{"formula": "Ta6W5Mo", "sg": "Immm, #71", "case": "neutral missing tantalum atom (next to 1 Mo and 7 W), 24 atoms/cell", "xc": "HSE06", "electronic density of states near the Fermi level (within about 0.4 eV) [states/eV per atom]": 0.692}
{"formula": "Pt3Bi2Se2", "sg": "I213", "case": "Br substituting for Se, 1 in 8", "xc": "r²SCAN", "electronic density of states near the Fermi level (within about 0.4 eV) [states/eV per atom]": 0.240}
{"formula": "cobalt monosilicide (CoSi)", "sg": "R-3m, #166", "xc": "PBEsol", "electronic density of states near the Fermi level (within about 0.4 eV) [states/eV per atom]": 0.700, "DOS spin polarization near EF [%]": -34.53, "single-crystal elastic constant C11 [GPa]": 291.8, "single-crystal elastic constant C12 [GPa]": 210.7, "single-crystal elastic constant C13 [GPa]": 172.9, "single-crystal elastic constant C33 [GPa]": 319.8}
{"formula": "AgCu2BiSe4", "sg": "Fmm2", "xc": "PBEsol", "electronic density of states near the Fermi level (within about 0.4 eV) [states/eV per atom]": 0.575}
{"formula": "Mg3CuO4", "sg": "Pm-3m, #221", "xc": "PBEsol", "electronic density of states near the Fermi level (within about 0.4 eV) [states/eV per atom]": 0.168, "mixing enthalpy with respect to Fm-3m MgO and Fm-3m CuO [meV per atom]": -23.01}
{"formula": "Pd4Bi3", "sg": "I4/mmm, #139", "case": "neutral missing palladium atom (14-fold site), 35 atoms/cell", "xc": "PBEsol", "electronic density of states near the Fermi level (within about 0.4 eV) [states/eV per atom]": 0.383}
{"formula": "Y6Ge2Se3S", "sg": "P-1, #2", "case": "neutral missing yttrium atom (next to 3 Ge and 3 Se), 36 atoms/cell", "xc": "r²SCAN", "electronic density of states near the Fermi level (within about 0.4 eV) [states/eV per atom]": 0.240}
{"formula": "TiNbAu", "sg": "P4/nmm", "case": "neutral Au-on-Nb antisite, 24-atom cell", "xc": "r²SCAN+SOC", "electronic density of states near the Fermi level (within about 0.4 eV) [states/eV per atom]": 0.760}
{"formula": "La3YPt8", "sg": "Cm, #8", "case": "calcium dopant on a lanthanum site (next to 4 La and 12 Pt), 1 of 9 replaced", "xc": "HSE06", "remark": "doubtful: the average over energy may be far from the value at the Fermi level itself, and can even change the other way", "electronic density of states near the Fermi level (within about 0.4 eV) [states/eV per atom]": 0.380}
{"formula": "Rh7Ga", "sg": "Fm-3m, #225", "case": "cadmium dopant on a gallium site, 1 of 4 replaced", "xc": "r²SCAN", "electronic density of states near the Fermi level (within about 0.4 eV) [states/eV per atom]": 1.002}
{"formula": "V3Al2C", "sg": "P4132, #213", "case": "lead dopant on an aluminum site, 1 of 8 replaced", "xc": "optB88-vdW", "electronic density of states near the Fermi level (within about 0.4 eV) [states/eV per atom]": 0.585}
{"formula": "Hf3Zr3C2N4", "sg": "P3m1, #156", "case": "oxygen dopant on a carbon site (next to 6 Zr), 1 of 6 replaced", "xc": "r²SCAN", "electronic density of states near the Fermi level (within about 0.4 eV) [states/eV per atom]": 0.260}
{"formula": "LiNiH3", "sg": "Pm-3m", "case": "N substituting for H, 1 in 24", "xc": "LDA", "electronic density of states near the Fermi level (within about 0.4 eV) [states/eV per atom]": 0.189, "DOS spin polarization near EF [%]": -0.58, "total magnetic moment per cell [Bohr magnetons]": 1.624, "largest on-site spin moment [Bohr magnetons]": 0.520}
{"formula": "Na2LiAu3", "sg": "P63/mmc, #194", "xc": "PBEsol", "electronic density of states near the Fermi level (within about 0.4 eV) [states/eV per atom]": 0.251}
{"formula": "BaRuPtO6", "sg": "P312, #149", "case": "neutral copper at an interstitial site, 27 atoms/cell", "xc": "r²SCAN", "electronic density of states near the Fermi level (within about 0.4 eV) [states/eV per atom]": 0.223, "DOS spin polarization near EF [%]": 47.31, "total magnetic moment per cell [Bohr magnetons]": 9, "largest on-site spin moment [Bohr magnetons]": 1.535}
{"formula": "Fe3Si", "sg": "Fm-3m", "case": "Mn substituting for Si, 1 in 8", "xc": "PBEsol", "electronic density of states near the Fermi level (within about 0.4 eV) [states/eV per atom]": 1.001, "DOS spin polarization near EF [%]": 27.07, "total magnetic moment per cell [Bohr magnetons]": 39.53, "largest on-site spin moment [Bohr magnetons]": 2.448}